When tetragonal PrCo2As2 (I4/mmm) is calculated with r2SCAN, the volume is 16.8 Å³/atom.
We ran r2SCAN+rVV10 on ZnMo3S4 (P1) and found that its net magnetic moment is 0.00 μB/atom.
When delta-lanthanum metaborate is calculated with r2SCAN, the hole self-trapping energy is 0.66 eV and the depth of the self-trapped hole's level is 1.94 eV.
When Au3NbTe4 (P-43m) is calculated with DD-r2SCANH with spin-orbit coupling, the excess of the least direct gap over the band gap by DD-r2SCANH is 0.27 eV.
When AuZr$_{3}$N$_{2}$ (Cmcm) is calculated with r2SCAN, the volume is 14.7 Å³/atom.
We ran r2SCAN+rVV10 on PaTe (Pm$\bar{3}$m) and found that its formation energy is -0.80 eV/atom.
We ran r2SCAN on PrFeSi (P4/nmm) and found that its formation energy is -0.47 eV/atom.
We ran r2SCAN on Mg$_{6}$TlIn$_{2}$ (P$\bar{6}$2m) and found that its density is 4.73 g/cm³, its energy above competing phases is 3 meV/atom, its cohesive energy is 2.01 eV/atom and its states at Fermi level is 0.34 per eV per atom.
We ran r2SCAN+U on TlMnSbO$_{5}$ (P1) and found that its calculated band gap is 0.00 eV.
We ran VASP (PBEsol, Makov-Payne) on an uncomplexed tin point defect in HfO$_{2}$ with μ(O) at −1 eV relative to its reference (remark: Fermi level 2 eV below the conduction edge) and found that its formation energy is 0.459 eV.
We ran r2SCAN+rVV10 on Mg2InNbO6 (P-1) and found that its net magnetic moment is 0.00 μB/atom.
When the Ti–GaAs(110) junction with 3 ML of ZnSe inserted at the interface is calculated with our DFT code (LDA), the electron barrier is 1.09 eV and the work of separation is 1.22 J/m².
When uranyl dibromide (UO$_{2}$Br$_{2}$) (R$\bar{3}$m) is calculated with r2SCAN+rVV10, the density is 6.45 g/cm³ and the cohesive energy is 5.21 eV/atom.
When the 3C polytype of SiC containing 10^18.05 Ga dopant atoms/cm³ after growth at 2100 °C with anion share 1 is calculated with VASP (PBEsol), the log10 of the holes per cm³ is 17.87, the log10 of the compensating charge per cm³ is 15.6 and the supersaturation is -0.721 eV.
When CoSi$_{2}$-contacted silicon with the Pt-first A-type interface and 1/3 P occupancy of plane 2 at a doping level of 3×10²⁰/cm³ is calculated with our DFT code (LDA), the electron barrier is -0.0894 eV, the work of separation is 2.63 J/m², the Fermi level's depth in the slab's own bands is 0.089 eV and the log10 of the p-type contact resistivity is -8.42 Ω cm².
We ran r2SCAN+rVV10 on the Ba$_{2}$Pt (331) surface (Fm$\bar{3}$m) and found that its surface energy is 0.54 J/m2.